Q: What does G0W0 from r2SCAN give for lithium aluminum chloride (I-4)?
A: The computed smallest direct gap from G0W0 with spin-orbit coupling is 9.34 eV and the computed energy difference between the lowest direct and fundamental quasiparticle gaps (G₀W₀ including spin–orbit coupling) is 0.21 eV.

Q: What does r2SCAN give for CsKAsP2 (Fmmm)?
A: The computed energy gap is 0.60 eV.

Task: estimate the GW (G0W0 from r2SCAN) result for Sn2TeSe3 (P-3m1) (start: r²SCAN).
Answer: computed energy gap 0.77 eV

Q: What does r2SCAN give for intermetallic Hf2Zn (I4/mmm)?
A: The minimum over directions of the r2SCAN phonon-limited resistivity ρ at 300 K is 26.26 μΩ-cm, the r2SCAN electrical resistivity anisotropy ratio (max/min) is 1.82, the phonon-limited resistivity at 77 K from the Ziman formula (r2SCAN) is 5.84 μΩ-cm, the phonon-limited (1/ρ)(dρ/dT) at T = 300 K from r2SCAN is 0.35 % per K, the τ_Drude (300 K, r2SCAN) is 8.4 fs and the intraband plasma energy at the r2SCAN level is 4.33 eV.

Task: estimate the PBEsol result for intermetallic Zr7NbGa4 (P-3m1).
Answer: density 7.38 g/cm3 and density of states at the Fermi level 0.73 per eV per atom

Q: What does r2SCAN+rVV10 give for HfSeIBr (Pnma)?
A: The density is 6.07 g/cm3 and the cohesive energy of the solid is 4.46 eV atom⁻¹.

Task: estimate the r2SCAN result for In6WO12 (indium tungsten oxide) (R-3).
Answer: high-frequency relative permittivity 4.83, min ω_opt(Γ) 93 cm⁻¹, highest Γ-point phonon frequency including LO–TO splitting 819 cm⁻¹ and mean infrared-active phonon frequency 120 cm⁻¹

Task: estimate the PBEsol result for Fe3Sn2Ge (iron tin germanide) (P6/mmm).
Answer: e-ph-limited resistivity at 300 K, minimised over current direction 9.96 μΩ-cm, average phonon-limited current spin polarization 38 %, absolute value of the average spin polarisation of the phonon-limited current 38 % and phonon-limited current spin polarization P, maximized over direction 50 %

Task: estimate the r2SCAN+rVV10 result for rubidium germanium bromide (Cc).
Answer: density 3.90 g/cm3, E_hull (compound itself excluded from the hull) 11 meV atom⁻¹ and cohesive energy of the solid 3.05 eV atom⁻¹

Task: estimate the DD-RSH-CAM with spin-orbit coupling result for La2ThO4Te (P4/mmm).
Answer: computed energy gap 2.96 eV

Task: estimate the r2SCAN, of the electrons alone, at long wavelengths result for sodium tetrachloroberyllate (Pc).
Answer: refractive index 1.554 and n_max − n_min 0.016

Task: estimate the r2SCAN+rVV10, harmonic result for Ti2CF2 MXene.
Answer: r2SCAN-calculated lowest optical vibrational frequency at Γ (minus sign for imaginary modes) 208 cm⁻¹, r2SCAN frequency of the highest-lying Γ phonon before the LO-TO correction 691 cm⁻¹, lowest wavenumber of the cell-doubling phonons calculated with r2SCAN (negative if imaginary) 41 cm⁻¹, r2SCAN imaginary soft-mode frequency (most negative value, 0 if none) 0 cm⁻¹, phonon cutoff frequency from r2SCAN 694 cm⁻¹ and centre of gravity of the r²SCAN vibrational density of states 363 cm⁻¹

Q: What does r2SCAN give for SrZn3ZrN4 (strontium zinc zirconium nitride) (P4_2/m)?
A: The density is 5.88 g/cm3, the E_hull (compound itself excluded from the hull) is 21 meV atom⁻¹ and the cohesive energy of the solid is 4.18 eV atom⁻¹.

Q: What does r2SCAN give for La2RuCuH2 (lanthanum ruthenium copper hydride) (R3m)?
A: The volume per atom is 18.5 Å³ per atom.

Task: estimate the PBEsol result for Be7SiN6 (Pmn2_1).
Answer: net magnetic moment μ 0.00 μB/atom

Q: What does r2SCAN give for LaTi2O5F (Pnma)?
A: The formation enthalpy is -3.62 eV atom⁻¹.